First-principles data

According to rev-vdW-DF2, WO2(C2H4)Cl* dissociation into WO2Cl* and C2H4* on W(110) has a W–C distance in the transition state, breaking bond of 3.31 Å, a ν‡ (magnitude of the imaginary frequency, fixed slab) of 29 cm⁻¹, a net Bader charge on the adsorbate in the activated complex of -2.48 e and a zero-point energy contribution to the forward activation barrier of 0.00 eV.
According to rev-vdW-DF2, W(CO)5(ads) → W(CO)4(ads) + CO(ads) on Si-terminated t-WSi2(112) has a W–C distance in the transition state, breaking bond of 2.99 Å, a ν‡ (magnitude of the imaginary frequency, fixed slab) of 71 cm⁻¹, a net Bader charge on the adsorbate in the activated complex of -0.78 e and a zero-point energy contribution to the forward activation barrier of -0.01 eV.